Computed values

Crystal & Symmetry & System & Functional & Result \\
\hline
NaFeH3 & P63/mmc & Cr substituting for Fe, 1 in 6 & MS-B86bl & DOS within ~0.4 eV of EF 0.267 states/eV per atom; spin polarization near EF -66.08 %; net μ_spin per cell 10 Bohr magnetons; maximum local spin moment 3.034 Bohr magnetons \\
Hf₄C₂AsTe (11-20) & P-6m2, No. 187 & 6.9 Å film & HSE & vacuum work function 3.93 eV \\